V3FeCo4 (Amm2) by DFT (r2SCAN) => bulk resistivity times mean free path along the axis where the product is largest 19.0 ×10⁻¹⁶ Ω m², spin polarization of the current 17 %
ScPt2 (C2/m) by DFT (r2SCAN) => bulk resistivity times mean free path along the axis where the product is largest 17.5 ×10⁻¹⁶ Ω m²
DyCoSn2 (P-1) by DFT (r2SCAN) => bulk resistivity times mean free path along the axis where the product is largest 102 ×10⁻¹⁶ Ω m²
RhPtBi2 (P-3m1) by DFT (r2SCAN) => bulk resistivity times mean free path along the axis where the product is largest 12.3 ×10⁻¹⁶ Ω m²